DFT results

r²SCAN predicts that La6Sb3Se2S (C2/m) (uniaxially strained by +3% along [010]) has a cell parameter a of 14.09 angstrom, a cell length b of 6.519 angstrom, a unit-cell parameter c of 8.909 angstrom, a density of 5.937 g/cm3, an average nearest-neighbor distance ⟨d_NN⟩ of 3.125 angstrom and a minimum first-shell distance around La of 3.082 angstrom.
r²SCAN predicts that In2NP (P3m1) has a cell parameter a of 3.845 angstrom, a unit-cell parameter c of 19.05 angstrom, a density of 5.607 g/cm3, an average nearest-neighbor distance ⟨d_NN⟩ of 2.287 angstrom, a minimum first-shell distance around N of 2.156 angstrom and a largest N–ligand distance in the first coordination shell of 2.293 angstrom.